## MnSnO3 (space group R-3, rhombohedral), constrained to the MgSnO3 lattice
r²SCAN results
remark: without LO-TO splitting
top optical phonon: 660 cm-1

## Al4N3P (space group P-43m, cubic), +1.5% (001) biaxial strain
MS0 results
energy relative to the unstrained cell: 3.958 meV/atom
mean in-plane stress, positive in tension: 3.454 GPa

## HfTe (space group P-6m2, hexagonal), at a pressure of 2 GPa
r²SCAN results
lattice constant a: 3.721 Å
lattice constant c: 3.839 Å
density: 11.04 g/cm³
mean distance to the nearest neighbour: 2.881 Å
shortest distance from Hf to its first shell of neighbours: 2.881 Å
longest distance from Hf to its first shell of neighbours: 2.881 Å

## In5P2As3 (space group I-4m2, tetragonal)
GGA-PBEsol results
lowest optical phonon at the zone centre (negative if imaginary): 43.20 cm⁻¹

## CaLiZrIn (space group F-43m, cubic)
GGA-PBEsol results
elastic constant C44: 44.84 GPa
Poisson's ratio (Hill average): 0.248
longitudinal speed of sound in a polycrystal: 4.605 km/s
transverse speed of sound in a polycrystal: 2.664 km/s
elastic Debye temperature: 308.8 K

## MgB2GeO6 (space group R-3, rhombohedral), +1.5% (11-20) biaxial strain
HISS+SOC results
computed smallest direct gap: 7.677 eV

## Zr2Si2TeSe (space group P4mm, tetragonal), +2% (110) biaxial strain
r²SCAN results
computed band gap: 0.00 eV

## YIrP2 (space group I-4m2)
GGA-PBEsol results
elastic Debye temperature: 369.1 K

## Ga3BP4 (space group P-4m2, tetragonal), +0.75% (001) biaxial strain
r²SCAN results
remark: without LO-TO splitting
top optical phonon: 640 cm-1

## Ag4TeSe5 (space group I4/m, tetragonal)
GGA-PBEsol results
lowest optical phonon at the zone centre (negative if imaginary): 53.59 cm⁻¹

## Cd4STe3 (space group P3m1)
MS1 results
volume: 32.7 Å³/atom

## ZrP2O6F2 (space group P-3m1), +3% biaxial strain in the (0001) plane, other dimensions held
rVV10 results
lowest optical phonon at the zone centre (negative if imaginary): 71.07 cm⁻¹

## 2H-YCuO2, strained +3.6% in shear between [11-20] and [1-100]
HSE results
computed band gap: 3.89 eV
measured: unstrained YCuO2 (phase not stated): optical gap 3.5 eV

## Ir3PtGe4 (space group P4/mmm, tetragonal)
HSE results
remark: doubtful: it includes the strain energy of another functional's geometry
energy of formation: -0.07 eV/atom

## CdSe (space group P63/mmc, hexagonal)
PET-OMat-S (machine-learned potential) results
energy of formation: -0.45 eV/atom
measured: CdSe (P63mc): formation enthalpy -32.6 kcal/mol, or -0.707 eV/atom (300 K)

## RhPt2Zn (space group Cmmm, orthorhombic)
PET-OMat-S (machine-learned potential) results
shear modulus (Hill average): 84.49 GPa
Young's modulus (Hill average): 223.1 GPa
Poisson's ratio (Hill average): 0.320
longitudinal speed of sound in a polycrystal: 4.505 km/s
transverse speed of sound in a polycrystal: 2.316 km/s
elastic Debye temperature: 315.1 K